Simulation summary

SnGaRh2 (P4/mmm) | r2SCAN meta-GGA | average interband ε₂ between 800 and 2500 nm: 34
ZrBaTeO6 (P-31c) | r2SCAN meta-GGA | elastic stiffness C11: 197 GPa | elastic stiffness C12: 104 GPa | elastic stiffness C13: 49.8 GPa | elastic stiffness C33: 91.6 GPa | elastic stiffness C44: 33.7 GPa | elastic stiffness C15: 14.6 GPa
FeNaBr4 (Pnma) | r2SCAN+U+rVV10 | energy above the convex hull: 22 meV atom⁻¹ | ρ: 3.56 g/cm3
NpInCs2Br6 (Pmmn) | r2SCAN+U | principal component of the electric field gradient at the cesium site: -2.30 ×10²¹ V/m² | η_Q(Cs): 0.84 | magnitude of e²qQ/h at the Cs site: 0.191 MHz | highest zero-field quadrupole resonance frequency of the Cs nuclei: 0.038 MHz | principal component of the electric field gradient at the indium site: 1.50 ×10²¹ V/m² | η_Q(In): 0.68
TaMn4Zn (F-43m) | r2SCAN meta-GGA | reflectivity for light of wavelength 450 nm: 58 % | reflectivity for light of wavelength 550 nm: 63 % | reflectivity for light of wavelength 633 nm: 65 % | reflectivity for light of wavelength 650 nm: 65 %
CuMgTi(PO4)3 (R3c) | r2SCAN meta-GGA | mean Bader basin volume V_Bader of Cu: 7.5 Å³ | mean Bader basin volume V_Bader of Mg: 5.1 Å³ | mean Bader basin volume V_Bader of Ti: 6.8 Å³ | mean Bader basin volume V_Bader of P: 2.8 Å³ | mean Bader basin volume V_Bader of O: 15.2 Å³
AlPd6Sc2 (R-3m) | r2SCAN meta-GGA | DOS at E_F: 0.33 per eV per atom
La2PdO4 (P4/ncc) | r2SCAN shifted to the HSE06 gap | n_o(589 nm): 2.24 | n_c(589 nm): 2.18
PaFr2Cl6 (P-3m1) | r2SCAN+rVV10 | per-atom electron population of the occupied Pa(6d) states: 2.2 | per-atom electron population of the occupied Pa(5f) states: 1.8 | protactinium 5f band centre (filled states only, valence band top at zero): -1.65 eV | per-atom electron population of the occupied Cl(3p) states: 5.4 | chlorine 3p band centre (filled states only, valence band top at zero): -4.05 eV
Ca3Rb4H10 (I4/mmm) | r2SCAN meta-GGA | ΔE(VB1–VB2): 0.01 eV
Al2ScY2 (Immm) | r2SCAN meta-GGA | per-atom electron population of the occupied Y(4d) states: 2.0 | Y 4d-band center vs. E_F (occupied states): -1.31 eV | per-atom electron population of the occupied Sc(3d) states: 1.7 | Sc 3d-band center vs. E_F (occupied states): -1.02 eV | per-atom electron population of the occupied Al(3p) states: 2.6 | Al 3p-band center vs. E_F (occupied states): -1.61 eV
C9H11ClCuN6 (Pmn21) | r2SCAN+rVV10 | G: 7.4 GPa | Young's modulus of elasticity: 19.5 GPa | Poisson's coefficient ν: 0.32 | ρ: 1.74 g/cm3 | K: 14.3 GPa | universal elastic anisotropy (A_U): 4.3
Np2NaK3Se6 (C2/m) | r2SCAN+rVV10 | mean atomic volume: 29.3 A^3/atom
Pd2Yb5 (C2/c) | r2SCAN meta-GGA (remark: metallic, and in good metals electrons carry most of the heat) | bulk-to-shear modulus ratio: 2.09 | longitudinal sound velocity v_L: 2.68 km/s | transverse sound velocity: 1.45 km/s | average sound speed v_avg: 1.62 km/s | Debye characteristic temperature: 160 K | minimal lattice thermal conductivity (k_min): 0.34 W/m-K
GaCd2AgS4 (Pmn21) | r2SCAN meta-GGA | electron DOS effective mass: 0.17 mₑ | CB effective density of states at 300 K: 1.8e+18 per cm³ | energy offset of the second conduction band from the first: 1.37 eV | hole effective mass m_h*: 1.2 mₑ | hole density-of-states effective mass: 1.6 mₑ | 300 K effective density of valence-band states N_V: 5e+19 per cm³
AuCdRbS2 (Pcca) | r2SCAN+rVV10 | principal component of the electric field gradient at the sulfur site: 5.19 ×10²¹ V/m² | η_Q(S): 0.06 | magnitude of e²qQ/h at the S site: 8.72 MHz | highest zero-field quadrupole resonance frequency of the S nuclei: 4.36 MHz